DFT results

Formula & Symmetry & System & Functional & Result \\
\hline
CaIr₂SiGe & I4mm, #107 & +2% isotropic strain within the (100) plane & WC & cell volume per atom 18 Å^3/atom \\
La₂Zr₂BiPb & Imma, #74 & - & DFT-r2SCAN & calculated density 8.137 g/cm^3; mean nearest-neighbor separation 3.199 Å; lattice parameter along the a axis 6.396 Å; lattice parameter b 6.399 Å; length of lattice vector c 17.48 Å; mean interatomic distance between bismuth and its 9 nearest neighbouring atoms 3.264 Å \\